DFT results

We ran DFT-r2SCAN on a Zn atom (bonded to 3 O; to 4 O without the defect; 1.75 Å from the defect) at an O vacancy (charge 0; the missing O was bonded to 3 In and 1 Zn; nearest metals Zn at 1.7 Å, In at 1.8 Å, In at 2.6 Å, In at 3.1 Å and In at 3.3 Å) in a-InGaZnO₄ obtained at a quenching rate of 3 K ps⁻¹ (remark: such values missed their lab check; a learned potential made the glass) and found that its zinc-67 quadrupolar coupling C_Q is -19.9 MHz and its quadrupolar asymmetry parameter η_Q is 0.83.

We ran HSE06 on r2SCAN geometries on a Zn atom (bonded to 4 O; to 5 O without the defect; 2.56 Å from the defect) at an O vacancy holding one H (charge -1; as H on metal; the missing O was bonded to 1 Ga and 3 Zn; nearest metals Ga at 1.7 Å, Zn at 2.0 Å, Zn at 2.5 Å, Zn at 2.6 Å and Zn at 3.3 Å) in amorphous In-Ga-Zn oxide (In:Ga:Zn = 1:1:4) (remark: such values missed their lab check; a learned potential made the glass; it may ionize in a larger cell; metals trap two of the electrons, and in HSE06 such forms are almost never as stable as charge +1; includes a lasting rearrangement of the glass) and found that its zinc-67 quadrupolar coupling C_Q is 27.9 MHz.